DFT results

Pb2Ti4O9F2 (C2/m), neutral Pb vacancy, 34-atom cell, from the pure elements / PBEsol (remark: doubtful: the cell isn't fully relaxed) / defect formation enthalpy ΔHf: 4.66 eV
IrSn (P-3m1), Pb substituting for Ir, 1 in 18 / r2SCAN / unit cell dimension a: 4.049 Å / unit-cell edge length c: 5.597 Å / average distance from the dopant site to its 8 nearest neighbors: 2.914 Å / relative variation of the volume per atom: 2.338 %
PdSn6Bi2 (P31m, trigonal), point defect Pb_Bi, sublattice concentration 1/6 / r2SCAN-L (remark: doubtful: it includes the strain energy of another functional's geometry) / ΔE_sub: -0.15 eV
V12MoW (P-1) / PBEsol / V/N: 13.3 Å³ per atom
LaCrSe3 (Pnma) / PBEsol / unit cell dimension a: 8.077 Å / unit cell dimension b: 3.945 Å / unit-cell edge length c: 13.59 Å / density: 6.561 g cm⁻³ / mean nearest-neighbour distance: 2.611 Å / minimum interatomic distance: 2.473 Å
In2Al4P5Sb (P3m1, trigonal), point defect P_In^× (next to 4 P), supercell size: 36 atoms, reference: pure elements / r2SCAN+D4 (remark: doubtful: it includes the strain energy of another functional's geometry) / defect formation enthalpy ΔHf: 2.62 eV
Cs2LiBi (Cmcm, orthorhombic), point defect As_Bi, sublattice concentration 1/8 / LC-ωPBE / calculated widest gap in the density of states around EF: 5.279 eV / calculated E_LUMO − E_HOMO: 5.279 eV
Ba5Sr4Mg (P4/mmm, tetragonal), (101) facet, t_film = 8.6 Å / PBEsol / average DOS within approximately ±0.2 eV of the Fermi level: 1.529 states/eV per atom
V3Rh (Pm-3n, cubic) / BLYP / average DOS within approximately ±0.4 eV of the Fermi level: 1.014 states/eV per atom
Rb4AuI2Cl (P2/m, monoclinic), point defect Se_Cl, sublattice concentration 1/4 / WC / total spin moment ms of the cell: 1 Bohr magnetons / maximum site-projected spin moment: 0.842 Bohr magnetons
Ba2InO3Cl (P4/nmm) / SevenNet-0 (machine-learned potential) / V/N: 20.1 Å³ per atom
ordered ZnSe0.375Te0.625 (P3m1, trigonal), point defect Cl_Te (site 5 of 5), sublattice concentration 1/15 / HSE06 (remark: doubtful: it includes the strain energy of another functional's geometry) / ΔE_sub: 0.91 eV